First-principles data

compound & symmetry & method & result \\
\hline
Ti6CN2 & P42/mnm & r²SCAN & occupation n_3d per Ti atom 2.8; centre of gravity of the occupied Ti 3d states with respect to the Fermi energy -1.96 eV; occupation n_2p per C atom 3.4; centre of gravity of the occupied C 2p states with respect to the Fermi energy -3.55 eV; occupation n_2p per N atom 4.2; centre of gravity of the occupied N 2p states with respect to the Fermi energy -5.25 eV \\
phosphoric anhydride & P4$_1$2$_1$2 & r²SCAN & first-neighbor distance r(P–O) 1.52 Å \\
MgRh4Ge6 & I-42m & r²SCAN & volume-normalized absorption cross section of a small nanosphere in water (400–700 nm) 10 μm²/μm³; volume-normalized absorption cross section of a small nanosphere in water (700–1350 nm) 5.2 μm²/μm³ \\
TaMoGa & I4mm & r²SCAN & Re(ε) at 633 nm 11; dielectric loss factor ε″ at 633 nm wavelength 26 \\
RbLiGa$_2$Br$_8$ & R-3 & r2SCAN+rVV10 & average Bader charge of Rb 0.88 e; average Bader charge of Li 0.92 e; average Bader charge of Ga 1.40 e; average Bader charge of Br -0.58 e \\
RbCr(CO$_3$)$_2$ & R-3 & r2SCAN+U & Cr atomic magnetic moment μ(Cr) 2.47 μB \\
Fr2YCuBr6 & Fm-3m & r2SCAN+rVV10 & position of the highest-frequency peak in the bromine NQR spectrum 57.6 MHz \\
Bi$_2$FeGaO$_6$ & Cm & r2SCAN+U & valence-band separation E$_{v1}$ − E$_{v2}$ within the VBM spin channel 0.00 eV \\
Zr$_2$MoIr & Fm-3m & r²SCAN & average Bader charge of Zr 1.45 e; average Bader charge of Mo -0.72 e; average Bader charge of Ir -2.18 e \\
cobalt(II) metavanadate & Amm2 & r2SCAN+U & valence-band separation E$_{v1}$ − E$_{v2}$ within the VBM spin channel 0.24 eV \\
CoNiPd & C2/m & r²SCAN & plasma energy 5.94 eV; rms Fermi velocity ⟨v_F²⟩^(1/2) 4.58 ×10⁵ m/s; resistivity–mean free path product (ρλ) 8.39 ×10⁻¹⁶ Ω m²; minimum plasma frequency 5.24 eV; ħω_p (max) 6.70 eV; ρ$_{0λ}$ along the best axis 5.88 ×10⁻¹⁶ Ω m² \\
Rb$_3$CuSi$_4$ & Pmmn & r²SCAN & formation energy per atom -0.13 eV per atom \\
VFe$_5$Al$_2$ & I4/mmm & r²SCAN & volume-normalized absorption cross section of a small nanosphere in water (400–700 nm) 11 μm²/μm³; volume-normalized absorption cross section of a small nanosphere in water (700–1350 nm) 5.2 μm²/μm³ \\
NaTlNpCl$_6$ & P-31c & r2SCAN+U & principal component of the electric field gradient at the chlorine site 5.12 ×10²¹ V/m²; asymmetry parameter η of the Cl EFG tensor 0.56; magnitude of the Cl quadrupole coupling constant 10.1 MHz; position of the highest-frequency peak in the chlorine NQR spectrum 5.32 MHz \\
Y$_8$GeTe$_4$Se$_3$ & R-3m & r2SCAN+rVV10 & imaginary part of the interband dielectric function at 0.5 eV 56; imaginary part of the interband dielectric function at 0.75 eV 17; imaginary part of the interband dielectric function at 1 eV 6.3; imaginary part of the interband dielectric function at 1.25 eV 9.3; imaginary part of the interband dielectric function at 1.5 eV 13; imaginary part of the interband dielectric function at 2 eV 6.1 \\
CuAl$_2$Se$_4$ & I-42m & r²SCAN & modulus of rigidity (G) 20.1 GPa; E-modulus 52.3 GPa; Poisson's ratio (μ) 0.30; density 4.40 g cm⁻³; bulk modulus −V(∂P/∂V) 43.4 GPa; universal anisotropy index A^U 1.3 \\